formula, space group, case, method, remark, result
Si–Ge bond cleavage in Si(GeH3)2(OH)-GeH3 (a cluster model of SiGe) by HF together with H3O⁺ in aqueous solution, -, "1 M pre-complexed etchant, +3 explicit H2O, associative route", ωB97M-V/SMD//B3LYP-D4, this method missed its lab check, electronic energy of the reactant complex relative to the separated reactants -45.3 kJ/mol; electronic energy of the first transition state relative to the separated reactants (Si-F forms and H transfer) -17.9 kJ/mol; electronic energy of the first intermediate relative to the separated reactants (adduct) -35.6 kJ/mol; electronic energy of the second transition state relative to the separated reactants (Si-Ge breaks and H transfer) 28.3 kJ/mol; electronic energy of the second intermediate relative to the separated reactants (with the bond broken and a new group on the center) 26.8 kJ/mol; electronic energy of the third transition state relative to the separated reactants (2 H transfers) 31.9 kJ/mol
an O vacancy with added SH near the interface of amorphous SiO2 on amorphous InGaZnO4, -, 0.8 Å into the amorphous InGaZnO4 from interface 1, DFT-HSE06, one site in one model; the passivant doesn't stay bonded at the defect; includes a wider rearrangement of the stack; an unsure charge correction; this method missed its lab check, transition level above valence band of amorphous InGaZnO4 (+6/+5) 1.28 eV
hydroxyl-terminated beta-Ga2O3(010) with 5.8 terminal and 5.8 bridged OH per nm², -, "band of the torsion of OH bonded to Ga (mixed with the Ga-O stretch of OH bonded to two Ga; the lower in wavenumber of 2 such; 2 modes per cell), 1.4 nm² per periodic cell", rev-vdW-DF2, "not checked against measurements; less sure, as it couples to atoms that were held", "infrared intensity (per cell, field normal to the surface) 1.7 km/mol"
Al3InP4, No. 215, "Ni interstitial, ordered alloy", r²SCAN with HSE06 band edges, a lower state may be missing; a charge may not be stable, highest stable charge 2 e